We ran r2SCAN+rVV10 on anatase TiO2 with 4 Mg for Ti and 8 Sb for Ti in 12 formula units (lowest arrangement found, stress-free, space group Cm, the ideal anatase cell's axes a ≤ b) (remark: not checked against measurements) and found that its unit cell parameter a is 3.920 angstrom, its b is 3.921 angstrom, its unit-cell dimension c is 9.769 angstrom, its formula-unit volume is 37.54 Å³ and its greatest deviation of any interaxial angle from 90° is 0.3 deg. When GaN, layered hexagonal, buckling suppressed by constraint, cation-site dopants Sr (12.5%) and Zr (12.5%) (cell and ions relaxed to zero stress, single Ga₃₆Sr₆Zr₆N₄₈ SQS cell) is calculated with DFT (PBEsol) (remark: not checked against measurements), the a lattice parameter is 3.485 angstrom and the cell length c is 4.765 angstrom. When Pca2₁ Hf₀.₅Zr₀.₅O₂:C (1.56% anion-site substitution, 1.56% of O sites vacant for charge compensation) (cell and ions relaxed to zero stress, single Hf₁₆Zr₁₆CO₆₂ SQS cell) is calculated with r2SCAN meta-GGA (remark: not checked against measurements), the a lattice parameter is 5.246 angstrom, the lattice parameter b is 5.069 angstrom and the cell length c is 5.099 angstrom. When Mg-Ge codoped zincblende GaN with 16.7% and 16.7% of the cations replaced, respectively (cell and ions relaxed to zero stress, single Ga₃₂Mg₈Ge₈N₄₈ SQS cell) is calculated with r2SCAN+rVV10 (remark: not checked against measurements), the a lattice parameter is 4.509 angstrom.